DFT (r2SCAN) gives Pd2Cu2Ag3 (space group Cmmm) an atomic volume of 15.0 Å3/atom.
r²SCAN+U predicts that MnF2 (space group Fm-3m) has an energy above the convex hull of 27 meV per atom and a density of 4.46 g/cc. In the lab, MnF2 (P42/mnm) shows a density of 3.98 g/cm³ (given as specific gravity).
DFT (r2SCAN) predicts that tetragonal Pt9RhCr2 (space group P4/mmm, no. 123) has an atomic volume of 14.9 Å3/atom.
DFT (r2SCAN) predicts that skutterudite Fe4BaSb12 has a theoretical VBM–CBM gap of 0.00 eV. Experimentally, it has a band gap of 0 eV (filled skutterudite, a metal, no gap).
DFT (r2SCAN) gives orthorhombic Cu5SrP3 (space group Cmcm, no. 63) a ρλ product along the least favorable axis of 41.7 ×10⁻¹⁶ Ω m².
DFT (r2SCAN) predicts that tetragonal VNb4Ta4 (space group I4/mmm, no. 139) has an average volume of tantalum atoms by Bader partitioning of 19.0 Å^3, an average volume of niobium atoms by Bader partitioning of 17.4 Å^3 and an average volume of vanadium atoms by Bader partitioning of 13.4 Å^3.
r²SCAN+U gives cubic Mn4Be3Ge3O12Se (space group P-43n, no. 218) a K/G of 2.83, a compressional wave velocity of 6.43 km/s, a transverse elastic wave velocity vt of 3.15 km/s, a mean sound speed of 3.54 km/s, a Debye temperature θD of 443 K and a glass limit of κ_lat of 1.3 W/m-K.
hybrid DFT (HSE06) gives rhombohedral V3GaZn2O8 (space group R-3, no. 148) a theoretical VBM–CBM gap of 3.09 eV.
DFT (r2SCAN) predicts that rhombohedral Rh2V3Ta3 (space group R32, no. 155) has an imaginary part of the dielectric constant due to interband transitions at 3 eV of 14 and an imaginary part of the dielectric constant due to interband transitions at 5 eV of 13.
DFT (r2SCAN) gives tetragonal NiLaGeN (space group P4/nmm, no. 129) a magnetic moment of 0.00 μ_B/atom.
r²SCAN+rVV10 shifted to the HSE06 gap predicts that C15H14Cl2CuN6O2 (space group P-1) has an index of refraction at 589 nm for light polarized 37° from the c-axis of 1.64, an index of refraction at 13° to the b-axis for a wavelength of 589 nm of 1.86 and an index of refraction at 589 nm for light polarized 53° from the c-axis of 1.87.
r²SCAN+U gives orthorhombic V2O3F (space group Amm2, no. 38) a mh* along c of 1.7 m₀, a hole effective mass along the b axis of 2.8 m₀ and a hole effective mass along the a axis of 9.1 m₀.